Computed values

Y₄Zr₃O₁₂ [P1̄]
functional: r2SCAN meta-GGA
elastic constant (C11): 292 GPa
elastic constant (C12): 135 GPa
elastic constant (C13): 125 GPa
elastic constant (C22): 238 GPa
elastic constant (C23): 120 GPa
elastic constant (C33): 256 GPa

AgCu2F6 [P21/c]
functional: r2SCAN meta-GGA
elastic constant (C11): 85.7 GPa
elastic constant (C12): 64.6 GPa
elastic constant (C13): 60.1 GPa
elastic constant (C22): 87.7 GPa
elastic constant (C23): 56.8 GPa
elastic constant (C33): 84.3 GPa

CaCl₂·2H₂O [Pbcn]
functional: r2SCAN+rVV10
elastic constant (C44): 8.4 GPa
elastic constant (C55): 3.7 GPa
elastic constant (C66): 16.1 GPa

Ag₃Sc₃ZrS₈ [R3̄m]
functional: r2SCAN meta-GGA
elastic constant (C11): 134 GPa
elastic constant (C12): 44.5 GPa
elastic constant (C13): 43.9 GPa
elastic constant (C33): 80.4 GPa
elastic constant (C44): 1.9 GPa
elastic constant (C14): -1.7 GPa

Sr₃SmRhO₆ [R3̄c]
functional: r2SCAN meta-GGA
elastic constant (C11): 178 GPa
elastic constant (C12): 75.3 GPa
elastic constant (C13): 71.9 GPa
elastic constant (C33): 265 GPa
elastic constant (C44): 69.5 GPa
elastic constant (C14): 10.6 GPa

HfVCo [Amm2]
functional: r2SCAN meta-GGA
elastic constant (C44): 42.7 GPa
elastic constant (C55): 52.5 GPa
elastic constant (C66): 73.1 GPa

Tl2MnF5·H2O [Cmcm]
functional: r2SCAN+U+rVV10
elastic constant (C44): 23.4 GPa
elastic constant (C55): 12.9 GPa
elastic constant (C66): 13.4 GPa

Fe3Si2O8 [P21/c]
functional: r2SCAN+U
elastic constant (C44): 76.8 GPa
elastic constant (C55): 73.8 GPa
elastic constant (C66): 49.1 GPa
elastic constant (C15): -29.7 GPa
elastic constant (C25): -21.2 GPa
elastic constant (C35): -28.5 GPa

C20H22Br2N2O2 [P-1]
functional: r2SCAN+rVV10
elastic constant (C11): 16.0 GPa
elastic constant (C12): 10.4 GPa
elastic constant (C13): 10.0 GPa
elastic constant (C22): 21.2 GPa
elastic constant (C23): 17.6 GPa
elastic constant (C33): 32.2 GPa

TaRuRhIr [Pmmm]
functional: r2SCAN meta-GGA
elastic constant (C11): 458 GPa
elastic constant (C12): 248 GPa
elastic constant (C13): 238 GPa
elastic constant (C22): 467 GPa
elastic constant (C23): 215 GPa
elastic constant (C33): 492 GPa

Y₃Al₃Si [Imm2]
functional: r2SCAN meta-GGA
elastic constant (C44): 45.2 GPa
elastic constant (C55): 50.9 GPa
elastic constant (C66): 71.8 GPa

CrMn5Fe2 [I4/mmm]
functional: r2SCAN meta-GGA
elastic constant (C11): 238 GPa
elastic constant (C12): 14.1 GPa
elastic constant (C13): 84.5 GPa
elastic constant (C33): 138 GPa
elastic constant (C44): 93.6 GPa
elastic constant (C66): 61.0 GPa

ZnFe2(SeO3)4 [Pc]
functional: r2SCAN+U
elastic constant (C11): 98.7 GPa
elastic constant (C12): 36.4 GPa
elastic constant (C13): 37.0 GPa
elastic constant (C22): 80.2 GPa
elastic constant (C23): 38.2 GPa
elastic constant (C33): 77.7 GPa

Cs₃Mo₆O₂(PO₄)₂(P₂O₇)₄ [P1̄]
functional: r2SCAN+U
elastic constant (C45): 3.4 GPa
elastic constant (C46): -2.0 GPa
elastic constant (C56): -2.4 GPa

La₅PSe₄ [I4/mmm]
functional: r2SCAN+rVV10
elastic constant (C11): 127 GPa
elastic constant (C12): 79.6 GPa
elastic constant (C13): 23.1 GPa
elastic constant (C33): 182 GPa
elastic constant (C44): 22.0 GPa
elastic constant (C66): 83.5 GPa

In₂Ga₃As₃S₃ [Pmm2]
functional: r2SCAN+rVV10
elastic constant (C11): 109 GPa
elastic constant (C12): 12.2 GPa
elastic constant (C13): 33.2 GPa
elastic constant (C22): 86.3 GPa
elastic constant (C23): 30.0 GPa
elastic constant (C33): 67.5 GPa

SrCaLa2Se4 [P2/m]
functional: r2SCAN+rVV10
elastic constant (C44): 52.1 GPa
elastic constant (C55): 52.0 GPa
elastic constant (C66): 37.6 GPa
elastic constant (C15): -21.4 GPa
elastic constant (C25): 21.5 GPa
elastic constant (C35): 0.1 GPa

Sc₃Ir₂Sn₃ [P6̄2m]
functional: r2SCAN meta-GGA
elastic constant (C11): 196 GPa
elastic constant (C12): 88.7 GPa
elastic constant (C13): 72.5 GPa
elastic constant (C33): 158 GPa
elastic constant (C44): 72.7 GPa

TmRhIn [P-62m]
functional: r2SCAN meta-GGA
elastic constant (C11): 153 GPa
elastic constant (C12): 104 GPa
elastic constant (C13): 93.5 GPa
elastic constant (C33): 129 GPa
elastic constant (C44): 48.6 GPa

LaMg₂Ru [Cmcm]
functional: r2SCAN meta-GGA
elastic constant (C44): 25.2 GPa
elastic constant (C55): 34.3 GPa
elastic constant (C66): 20.1 GPa

YAuZn₁₁ [C2/m]
functional: r2SCAN meta-GGA
elastic constant (C46): 2.3 GPa

LiBS₂O₈ [Pc]
functional: r2SCAN meta-GGA
elastic constant (C11): 65.0 GPa
elastic constant (C12): 8.9 GPa
elastic constant (C13): 21.0 GPa
elastic constant (C22): 46.9 GPa
elastic constant (C23): 31.9 GPa
elastic constant (C33): 93.3 GPa

Sr₃Ag₃Au₂ [Cmcm]
functional: r2SCAN meta-GGA
elastic constant (C11): 65.9 GPa
elastic constant (C12): 26.3 GPa
elastic constant (C13): 36.3 GPa
elastic constant (C22): 55.5 GPa
elastic constant (C23): 22.8 GPa
elastic constant (C33): 54.9 GPa

Mn₆N [C2/m]
functional: r2SCAN meta-GGA
elastic constant (C11): 171 GPa
elastic constant (C12): 50.0 GPa
elastic constant (C13): 29.9 GPa
elastic constant (C22): 184 GPa
elastic constant (C23): 35.3 GPa
elastic constant (C33): 188 GPa